DFT results

rutile-phase TiO2 doped substitutionally with 1 Al in place of Ti and interstitially with 1 H per 8 formula units, lowest arrangement found, (101) film clamped to the lattice of SnO2, space group P1, the ideal rutile cell's axes
functional: LDA
remark: not checked against measurements; for one orientation of the dopants; undoped rutile TiO2 comes out much too soft; includes local shifts around the defects
mean polar displacement of Ti along a: 0.008 Å
mean polar displacement of Ti along b: 0.110 Å
mean polar displacement of Ti along c: 0.060 Å

anatase-type TiO2 with Ti-site co-doping by 1 Lu and 1 Ta per 8 formula units, lowest arrangement found, stress-free, space group P2, the ideal anatase cell's axes a ≤ b
functional: PBEsol
remark: not checked against measurements; functionals disagree on whether it's polar; includes local shifts around the defects
mean polar displacement of Ti along a: 0.020 Å
mean polar displacement of Ti along b: 0.020 Å
mean polar displacement of Ti along c: 0.000 Å

rutile-phase TiO2 doped substitutionally with 1 N in place of O and interstitially with 1 H per 16 formula units, lowest arrangement found, stress-free, space group Cm, the ideal rutile cell's axes a ≤ b
functional: PBEsol
remark: not checked against measurements; the rutile cell can't hold a distortion that may lower it; undoped rutile TiO2 comes out much too soft; includes local shifts around the defects
mean polar displacement of Ti along a: 0.047 Å
mean polar displacement of Ti along b: 0.027 Å
mean polar displacement of Ti along c: 0.000 Å

perovskite-phase BaTiO3, (111) film clamped to the lattice of SrRuO3, space group R3m, pseudocubic axes a ≤ b ≤ c
functional: r²SCAN+rVV10
remark: not checked against measurements
mean polar displacement of Ti along a: 0.083 Å
mean polar displacement of Ti along b: 0.083 Å
mean polar displacement of Ti along c: 0.083 Å

anatase-type TiO2 with Ti-site co-doping by 1 Al and 1 Ta per 16 formula units, lowest arrangement found, stress-free, space group Pmm2, the ideal anatase cell's axes a ≤ b
functional: r²SCAN+rVV10
remark: not checked against measurements; includes local shifts around the defects
mean polar displacement of Ti along a: 0.000 Å
mean polar displacement of Ti along b: 0.000 Å
mean polar displacement of Ti along c: 0.004 Å
ionic polarization from formal charges: 0.6 μC/cm²

8-formula-unit CaTiO3 perovskite supercell with 1 Sn substituted for Ti, stress-free, space group P1, pseudocubic axes a ≤ b ≤ c
functional: LDA
remark: not checked against measurements; functionals disagree on how polar it is; includes local shifts around the defects
mean polar displacement of Ti along a: 0.000 Å
mean polar displacement of Ti along b: 0.001 Å
mean polar displacement of Ti along c: 0.003 Å
ionic polarization from formal charges: 0.5 μC/cm²

anatase-type TiO2 with Ti-site co-doping by 2 Al and 1 Mo per 8 formula units, lowest arrangement found, stress-free, space group Cm, the ideal anatase cell's axes a ≤ b
functional: r²SCAN+rVV10
remark: not checked against measurements; includes local shifts around the defects
mean polar displacement of Ti along a: 0.000 Å
mean polar displacement of Ti along b: 0.017 Å
mean polar displacement of Ti along c: 0.034 Å
ionic polarization from formal charges: 1.7 μC/cm²

SrTiO3-based perovskite alloy with 3 La on the Sr sublattice and 3 Al on the Ti sublattice per 8 formula units, one quasi-random cell, stress-free, space group P1, pseudocubic axes a ≤ b ≤ c
functional: LDA
remark: not checked against measurements; omits the quantum motion that keeps real SrTiO3 non-polar; includes local shifts around the defects
mean polar displacement of Ti along a: 0.003 Å
mean polar displacement of Ti along b: 0.004 Å
mean polar displacement of Ti along c: 0.018 Å
ionic polarization from formal charges: 0.6 μC/cm²